Within PBE, trigonal Si4GeC3 [No. 156] is found to have a volume per atom of 14 Å^3/atom.
The (11-20) surface of TlIn2P3 [P3m1] (6.3 Å film) was studied in r2SCAN, where its electron affinity (EA) equals 4.4 eV.